Simulation summary

r2SCAN with spin–orbit coupling predicts that electrons as charge carriers in Hg2Ag2BaO4 (space group P4/nbm, No. 125) has a Seebeck coefficient at 900 K and a carrier concentration of 1e+18 cm⁻³ of -499 μV K⁻¹, a Seebeck coefficient at 900 K and a carrier concentration of 1e+19 cm⁻³ of -304 μV K⁻¹ and a Seebeck coefficient at 900 K and a carrier concentration of 1e+20 cm⁻³ of -137 μV K⁻¹. r2SCAN+rVV10 predicts that ordered Ga0.875Al0.125Sb (space group F-43m, No. 216) has a mean linear CTE at 300 K of 6.3 10⁻⁶/K, a mean coefficient of linear thermal expansion from 300 to 1000 K of 6.7 10⁻⁶/K, a full-QHA average linear expansion coefficient α at 300 K of 6.5 10⁻⁶/K, a thermodynamic Gruneisen parameter (300 K) of 0.76, a (∂P/∂T)_V at 300 K of 1.0 MPa/K and a volumetric expansion from zero-point vibrations relative to the static lattice of 0.33 % of volume. HSE06 with spin–orbit coupling gives holes in the valence band of β-dimagnesium diphosphate (space group C2/m, No. 12) a Seebeck coefficient at 600 K and a carrier concentration of 1e+18 cm⁻³ of 734 μV K⁻¹, a Seebeck coefficient at 600 K and a carrier concentration of 1e+19 cm⁻³ of 536 μV K⁻¹, a Seebeck coefficient at 600 K and a carrier concentration of 1e+20 cm⁻³ of 340 μV K⁻¹ and a Seebeck coefficient at 600 K and a carrier concentration of 1e+21 cm⁻³ of 158 μV K⁻¹. r2SCAN+rVV10 gives BaSb (space group P-6m2, No. 187) an average on-site harmonic force constant for barium of 61 N/m and an average on-site harmonic force constant for antimony of 66 N/m. HSE06 with spin–orbit coupling predicts that electrons as charge carriers in ScGe2TaO8 (space group I-4m2, No. 119) has a Seebeck coefficient at 600 K and a carrier concentration of 1e+18 cm⁻³ of -725 μV K⁻¹, a Seebeck coefficient at 600 K and a carrier concentration of 1e+19 cm⁻³ of -527 μV K⁻¹, a Seebeck coefficient at 600 K and a carrier concentration of 1e+20 cm⁻³ of -331 μV K⁻¹ and a Seebeck coefficient at 600 K and a carrier concentration of 1e+21 cm⁻³ of -150 μV K⁻¹. DFT (r2SCAN) gives IrYBa3O6 (space group R-3c, No. 167) (absolute temperature 600 K) a grain-interior phonon thermal conductivity parallel to a at 100 nm grain size of 1.9 W m-1 K-1, a single-grain lattice thermal conductivity κl (b axis, 100 nm grain) of 1.9 W m-1 K-1 and a lattice thermal conductivity κL of an individual 100 nm crystallite along the c axis of 3.5 W m-1 K-1. DFT (r2SCAN) predicts that ordered Mg0.5Cd0.5SiP2 (space group I-4, No. 82) (absolute temperature 300 K) has a frequency at which the normalised accumulated lattice thermal conductivity for 100 nm crystallites reaches 50% of 102 1/cm and a frequency at which the normalised accumulated lattice thermal conductivity for 100 nm crystallites reaches 90% of 234 1/cm. r2SCAN+U predicts that Mn2ErO5 (space group Pbam, No. 55) (absolute temperature 300 K) has a grain-interior phonon thermal conductivity parallel to a at 100 nm grain size of 3.6 W m-1 K-1, a single-grain lattice thermal conductivity κl (b axis, 100 nm grain) of 5.3 W m-1 K-1 and a lattice thermal conductivity κL of an individual 100 nm crystallite along the c axis of 6.1 W m-1 K-1. HSE06 with spin–orbit coupling gives holes in AgAlSnSe4 (space group I-4) a largest ratio of power factor to scattering time at 300 K of 20 ×10¹⁰ W/(m K² s), a largest ratio of power factor to scattering time at 600 K of 35 ×10¹⁰ W/(m K² s) and a largest ratio of power factor to scattering time at 900 K of 42 ×10¹⁰ W/(m K² s). hybrid DFT (HSE06) predicts that the inner-shell 4f7/2 electrons of Au atoms in UAuRbSe3 (space group Cmcm, No. 63) has a VBM-referenced binding energy (BE) of 82.56 eV. DFT (r2SCAN) gives AgLaCa2F8 (space group I4/mmm, No. 139) (absolute temperature 300 K) a frequency at which the normalised accumulated lattice thermal conductivity for 100 nm crystallites reaches 50% of 65 1/cm and a frequency at which the normalised accumulated lattice thermal conductivity for 100 nm crystallites reaches 90% of 233 1/cm. r2SCAN+rVV10 predicts that SrCaZnSbAs (space group Cmc21) has a computed Eg of 0.73 eV. DFT (r2SCAN) gives sibirskite (CaBO3H) (absolute temperature 600 K) a lattice contribution to the thermal conductivity of 2.8 W m-1 K-1, a phonon thermal conductivity of the isotopically pure crystal of 2.8 W m-1 K-1, a phonon thermal conductivity for a grain size of 100 nm of 2.5 W m-1 K-1, a lattice heat diffusivity of 0.91 mm²/s, a volumetric heat capacity at constant volume of 3.03 MJ/(m³ K) and an anharmonic phonon line width in % of frequency (heat-capacity-weighted average) of 5.4. DFT (r2SCAN) gives VSrO3Cl (space group Pnma, No. 62) (absolute temperature 600 K) a lattice contribution to the thermal conductivity of 1.5 W m-1 K-1, a phonon thermal conductivity of the isotopically pure crystal of 1.5 W m-1 K-1, a phonon thermal conductivity for a grain size of 100 nm of 1.5 W m-1 K-1, a lattice heat diffusivity of 0.61 mm²/s, a volumetric heat capacity at constant volume of 2.49 MJ/(m³ K) and an anharmonic phonon line width in % of frequency (heat-capacity-weighted average) of 7.4. DFT (r2SCAN) predicts that CdCa2P2 (space group Cmc2_1, No. 36) (absolute temperature 300 K) has a grain-interior phonon thermal conductivity parallel to a at 100 nm grain size of 2.4 W m-1 K-1, a single-grain lattice thermal conductivity κl (b axis, 100 nm grain) of 1.2 W m-1 K-1 and a lattice thermal conductivity κL of an individual 100 nm crystallite along the c axis of 1.6 W m-1 K-1. r2SCAN+rVV10 gives BiMgBaF (space group P4/nmm, No. 129) (absolute temperature 300 K) a frequency at which the normalised accumulated lattice thermal conductivity for 100 nm crystallites reaches 50% of 52 1/cm and a frequency at which the normalised accumulated lattice thermal conductivity for 100 nm crystallites reaches 90% of 192 1/cm.